Computed values

compound  system  method  remark  initial-state contribution to the zinc 1s binding-energy shift, averaged over the 8 atoms bonded to 4 O and referenced to the average of all zinc atoms [eV]  initial-state contribution to the zinc 1s binding-energy shift, averaged over the 3 atoms bonded to 5 O and referenced to the average of all zinc atoms [eV]
amorphous GaZnO_x (Ga/Zn = 5/1)  12 Zn atoms, non-defective cell, melt-quench realization 4  r2SCAN meta-GGA  not checked against measurements; a learned potential made the glass  0.00  -0.15